First-principles data

an O vacancy near the interface of Al-doped HfO2/SiO2 on Si(001), 0.5 Å into the amorphous SiO2 from interface 2, the first interface of SiO2 with HfO2 by HSE06 (remark: one site in one model; one charge is only metastable; includes a wider rearrangement of the stack; this method missed its lab check) -> ε(+2/0) − E_VBM, Si -0.35 eV, ε(+1/0) − E_VBM, Si -1.44 eV
Ga1 Sb1, Br replacing Sb, best-case growth conditions for incorporation, μ_Br = -1.26 eV and μ_Sb = -0.42 eV with the elemental standard states as zero by r2SCAN+rVV10 with HSE06 band edges (remark: an unsure finite-size correction; not converged with the cell's size; not checked against measurements) -> energy of formation for net charge 0 with the electron chemical potential at the VBM 2.35 eV
β-Ga2O3 in C2/m, Ca-Fe pair (Ca(Ga)–Fe(Ga)), charge -1, spin 5/2, on the Ga site with 6 O at a mean 2.00 Å and the Ga site with 6 O at a mean 2.00 Å, about C1 symmetry, nucleus: O with 3 Ga at 1.85 to 2.11 Å and 1 Fe at 2.08 Å, 2.08 Å from the atom with the most spin by r2SCAN on HSE06 geometries (remark: in a test radical the isotropic part was over 25% off the all-electron value) -> a_iso(¹⁷O) -11.1 MHz, ¹⁷O anisotropic HFCC A_aniso (A∥ = A_iso + 2A_aniso) -3.12 MHz
F2 Sr1 in Fm-3m, C1 (fluorite) structure, fully relaxed tensile deformation in the [100] direction by r²SCAN -> lateral strain normal to both the tensile axis and [010] at 1% elongation -0.3 %, lateral strain normal to both the tensile axis and [010] at 2.5% elongation -0.7 %, lateral strain normal to both the tensile axis and [010] at 5% elongation -1.3 %, lateral strain normal to both the tensile axis and [010] at 7.5% elongation -1.9 %, lateral strain normal to both the tensile axis and [010] at 10% elongation -2.4 %, lateral strain normal to both the tensile axis and [010] at 12.5% elongation -2.8 %